First-principles data

According to DFT (r2SCAN), NiPdCuGa (space group I-4m2) has an energy width ΔE of the hyperbolic window of 0.00 eV and a ⟨ε2^inter⟩ (800–2500 nm) of 18.

According to DFT (r2SCAN), Sc3Au2Al (space group P4/mmm) has an energy width ΔE of the hyperbolic window of 0.00 eV and a ⟨ε2^inter⟩ (800–2500 nm) of 28.